{"formula": "bare monoclinic HfO2(001) substrate", "case": "ordered monolayer of the thiol C6H5F9S (R-SH → RS* + H*, R = 1H,1H,2H,2H-perfluorohexyl, H* on a surface anion)", "xc": "rev-vdW-DF2", "remark": "not checked against measurements; the surface may rebuild to a lower form; a small difference, which magnifies errors", "incremental reaction energy per added molecule (2.53 → 3.79 nm⁻², negative if exothermic) [eV]": -1.6}
{"formula": "bare RuO2(110) surface", "case": "ordered monolayer of the phosphonic acid C6H7O3P (R-PO(OH)2 → RPO3H* + H*, R = phenyl, H* on a surface anion)", "xc": "optB88-vdW on rev-vdW-DF2 geometries", "remark": "not checked against measurements; r2SCAN+rVV10's magnetism here may be an artefact; a small difference, which magnifies errors; at one density or more, not every molecule is bonded to the surface; at one density or more, protons moved, so the layer isn't quite the equation's product; at one density or more, without spin, though the layer may be magnetic", "incremental reaction energy per added molecule (3.40 → 5.10 nm⁻², negative if exothermic) [eV]": -1.2}
{"formula": "bare monoclinic ZrO2(001) substrate", "case": "ordered monolayer of the phosphonic acid C4H11O3P (R-PO(OH)2 → RPO3H* + H*, R = butyl, H* on a surface anion)", "xc": "optB88-vdW on rev-vdW-DF2 geometries", "remark": "not checked against measurements; the surface may rebuild to a lower form; a small difference, which magnifies errors; at one density or more, protons moved, so the layer isn't quite the equation's product; at one density or more, includes a rearrangement of the surface", "incremental reaction energy per added molecule (2.48 → 3.73 nm⁻², negative if exothermic) [eV]": -3.1}
{"formula": "pristine (110) facet of Ta", "case": "ordered monolayer of the carboxylic acid C9H18O2 (R-COOH → RCOO* + ½ H2, R = octyl)", "xc": "rev-vdW-DF2", "remark": "not checked against measurements; a small difference, which magnifies errors; at one density or more, a carboxylate has bent over, and binds through its carbon too", "incremental reaction energy per added molecule (4.35 → 5.21 nm⁻², negative if exothermic) [eV]": -2.7}
{"formula": "adsorbate-free α-Al2O3(1-102)", "case": "ordered monolayer of the sulfonic acid C8H18O3S (R-SO3H → RSO3* + H*, R = octyl, H* on a surface anion)", "xc": "rev-vdW-DF2", "remark": "not checked against measurements; a small difference, which magnifies errors", "incremental reaction energy per added molecule (2.74 → 4.11 nm⁻², negative if exothermic) [eV]": -4.2}
{"formula": "TiO2 (anatase, (101) surface, no adsorbates)", "case": "ordered monolayer of the thiol C6H5F9S (R-SH → RS* + H*, R = 1H,1H,2H,2H-perfluorohexyl, H* on a surface anion)", "xc": "r2SCAN+rVV10 on rev-vdW-DF2 geometries", "remark": "not checked against measurements; a small difference, which magnifies errors; at one density or more, protons moved, so the layer isn't quite the equation's product", "incremental reaction energy per added molecule (2.07 → 2.58 nm⁻², negative if exothermic) [eV]": -1.4, "incremental reaction energy per added molecule (2.58 → 3.45 nm⁻², negative if exothermic) [eV]": -1.2}
{"formula": "bare GaN(10-10) surface", "case": "ordered monolayer of the phosphonic acid C12H11O3P (R-PO(OH)2 → RPO3H* + H*, R = biphenyl-4-yl, H* on a surface anion)", "xc": "rev-vdW-DF2", "remark": "not checked against measurements; a small difference, which magnifies errors; at one density or more, protons moved, so the layer isn't quite the equation's product", "incremental reaction energy per added molecule (2.43 → 3.04 nm⁻², negative if exothermic) [eV]": -6.4, "incremental reaction energy per added molecule (3.04 → 4.06 nm⁻², negative if exothermic) [eV]": -2.6}
{"formula": "bare AlN(10-10) surface", "case": "ordered monolayer of the carboxylic acid C12H22O2 (R-COOH → RCOO* + H*, R = undec-10-enyl, H* on a surface anion)", "xc": "r2SCAN+rVV10 on rev-vdW-DF2 geometries", "remark": "not checked against measurements; a small difference, which magnifies errors", "incremental reaction energy per added molecule (2.59 → 3.24 nm⁻², negative if exothermic) [eV]": -5.7, "incremental reaction energy per added molecule (3.24 → 4.32 nm⁻², negative if exothermic) [eV]": -3.1}
{"formula": "bare rutile SnO2(110)", "case": "ordered monolayer of the carboxylic acid C9H18O2 (R-COOH → RCOO* + H*, R = octyl, H* on a surface anion)", "xc": "optB88-vdW on rev-vdW-DF2 geometries", "remark": "not checked against measurements; sensitive to the slab's thickness; a small difference, which magnifies errors", "incremental reaction energy per added molecule (2.33 → 3.11 nm⁻², negative if exothermic) [eV]": -2.9}
{"formula": "pristine (111) facet of Ag", "case": "ordered monolayer of the phosphonic acid C2H7O3P (R-PO(OH)2 → RPO3H* + ½ H2, R = ethyl)", "xc": "optB88-vdW on rev-vdW-DF2 geometries", "remark": "not checked against measurements; a small difference, which magnifies errors", "incremental reaction energy per added molecule (3.47 → 3.97 nm⁻², negative if exothermic) [eV]": -1.9, "incremental reaction energy per added molecule (3.97 → 4.63 nm⁻², negative if exothermic) [eV]": -0.8}
{"formula": "pristine (0001) facet of Co", "case": "ordered monolayer of the alcohol C12H26O (R-OH → RO* + ½ H2, R = dodecyl)", "xc": "rev-vdW-DF2", "remark": "not checked against measurements; a small difference, which magnifies errors", "incremental reaction energy per added molecule (3.81 → 4.76 nm⁻², negative if exothermic) [eV]": -1.8, "incremental reaction energy per added molecule (4.76 → 5.44 nm⁻², negative if exothermic) [eV]": -0.6}
{"formula": "bare MgO(100) surface", "case": "ordered monolayer of the carboxylic acid C5H10O2 (R-COOH → RCOO* + H*, R = butyl, H* on a surface anion)", "xc": "r2SCAN+rVV10 on rev-vdW-DF2 geometries", "remark": "not checked against measurements; a small difference, which magnifies errors", "incremental reaction energy per added molecule (3.25 → 3.79 nm⁻², negative if exothermic) [eV]": -1.5, "incremental reaction energy per added molecule (3.79 → 4.55 nm⁻², negative if exothermic) [eV]": -2.4}
{"formula": "bare RuAl(110) surface", "case": "ordered monolayer of the carboxylic acid C7H5F9O2 (R-COOH → RCOO* + ½ H2, R = 1H,1H,2H,2H-perfluorohexyl)", "xc": "r2SCAN+rVV10 on rev-vdW-DF2 geometries", "remark": "not checked against measurements; r2SCAN+rVV10's magnetism here may be an artefact; a small difference, which magnifies errors", "incremental reaction energy per added molecule (2.28 → 2.66 nm⁻², negative if exothermic) [eV]": -1.1, "incremental reaction energy per added molecule (2.66 → 3.19 nm⁻², negative if exothermic) [eV]": -2.4}
{"formula": "bare ZrN(100)", "case": "ordered monolayer of the amine C18H39N (R-NH2 → RNH2*, R = octadecyl)", "xc": "rev-vdW-DF2", "remark": "not checked against measurements; a small difference, which magnifies errors", "incremental reaction energy per added molecule (3.18 → 3.82 nm⁻², negative if exothermic) [eV]": -2.5, "incremental reaction energy per added molecule (3.82 → 4.77 nm⁻², negative if exothermic) [eV]": -1.8}
{"formula": "bare Ir(111)", "case": "ordered monolayer of the phosphonic acid C6H7O3P (R-PO(OH)2 → RPO3H* + ½ H2, R = phenyl)", "xc": "optB88-vdW on rev-vdW-DF2 geometries", "remark": "not checked against measurements; a thicker slab probably binds a little more strongly; a small difference, which magnifies errors", "incremental reaction energy per added molecule (3.93 → 4.49 nm⁻², negative if exothermic) [eV]": -1.3, "incremental reaction energy per added molecule (4.49 → 5.24 nm⁻², negative if exothermic) [eV]": -1.4}
{"formula": "clean (001) surface of tetragonal, β-Mo2N-structured W2N", "case": "ordered monolayer of the carboxylic acid C9H18O2 (R-COOH → RCOO* + ½ H2, R = octyl)", "xc": "BEEF-vdW on rev-vdW-DF2 geometries", "remark": "not checked against measurements; the uncoated surface has a lower, rebuilt form; a small difference, which magnifies errors", "incremental reaction energy per added molecule (3.64 → 5.46 nm⁻², negative if exothermic) [eV]": -2.7}
{"formula": "bare NiAl(110) surface", "case": "ordered monolayer of the amine C6H7N (R-NH2 → RNH2*, R = phenyl)", "xc": "optB88-vdW on rev-vdW-DF2 geometries", "remark": "not checked against measurements; a small difference, which magnifies errors", "incremental reaction energy per added molecule (3.46 → 4.33 nm⁻², negative if exothermic) [eV]": -0.8}
{"formula": "hydrogen-terminated silicon (110) surface with a single hydrogen atom on every outermost silicon atom", "case": "ordered monolayer of the alkene C10H20 (Si-H* + R-CH=CH2 → Si-CH2CH2R*, R = octyl)", "xc": "rev-vdW-DF2", "remark": "not checked against measurements; a small difference, which magnifies errors", "incremental reaction energy per added molecule (3.19 → 4.79 nm⁻², negative if exothermic) [eV]": -1.9}
{"formula": "pristine (111) facet of Au", "case": "ordered monolayer of the sulfonic acid C12H26O3S (R-SO3H → RSO3* + ½ H2, R = dodecyl)", "xc": "r2SCAN+rVV10 on rev-vdW-DF2 geometries", "remark": "not checked against measurements; without the herringbone reconstruction; a small difference, which magnifies errors", "incremental reaction energy per added molecule (3.43 → 3.92 nm⁻², negative if exothermic) [eV]": -1.5, "incremental reaction energy per added molecule (3.92 → 4.58 nm⁻², negative if exothermic) [eV]": -2.0}
{"formula": "pristine (100) facet of Cu", "case": "ordered monolayer of the alcohol C4H10O (R-OH → RO* + ½ H2, R = butyl)", "xc": "optB88-vdW on rev-vdW-DF2 geometries", "remark": "not checked against measurements; a small difference, which magnifies errors", "incremental reaction energy per added molecule (3.94 → 4.51 nm⁻², negative if exothermic) [eV]": -1.2, "incremental reaction energy per added molecule (4.51 → 5.26 nm⁻², negative if exothermic) [eV]": -0.9}
{"formula": "pristine (111) facet of Pt", "case": "ordered monolayer of the phosphonic acid C12H11O3P (R-PO(OH)2 → RPO3H* + ½ H2, R = biphenyl-4-yl)", "xc": "BEEF-vdW on rev-vdW-DF2 geometries", "remark": "not checked against measurements; a small difference, which magnifies errors; at one density or more, includes a rearrangement of the surface", "incremental reaction energy per added molecule (4.28 → 5.00 nm⁻², negative if exothermic) [eV]": 0.8}
{"formula": "pristine (010) surface of β-Ga2O3", "case": "ordered monolayer of the thiol C4H10S (R-SH → RS* + H*, R = butyl, H* on a surface anion)", "xc": "optB88-vdW on rev-vdW-DF2 geometries", "remark": "not checked against measurements; the uncoated surface has a lower, rebuilt form; a small difference, which magnifies errors", "incremental reaction energy per added molecule (1.46 → 2.91 nm⁻², negative if exothermic) [eV]": -2.3, "incremental reaction energy per added molecule (2.91 → 4.37 nm⁻², negative if exothermic) [eV]": -1.7}
{"formula": "pristine (110) facet of W", "case": "ordered monolayer of the alkyne C20H38 (R-C≡CH → RCC* + ½ H2, R = octadecyl)", "xc": "rev-vdW-DF2", "remark": "not checked against measurements; a small difference, which magnifies errors", "incremental reaction energy per added molecule (3.54 → 4.04 nm⁻², negative if exothermic) [eV]": -4.4, "incremental reaction energy per added molecule (4.04 → 4.72 nm⁻², negative if exothermic) [eV]": -5.0}
{"formula": "bare tetragonal SrTiO3(001), TiO2-ended", "case": "ordered monolayer of the thiol C12H26S (R-SH → RS* + H*, R = dodecyl, H* on a surface anion)", "xc": "BEEF-vdW on rev-vdW-DF2 geometries", "remark": "not checked against measurements; a small difference, which magnifies errors; at one density or more, protons moved, so the layer isn't quite the equation's product", "incremental reaction energy per added molecule (3.30 → 4.95 nm⁻², negative if exothermic) [eV]": -1.1}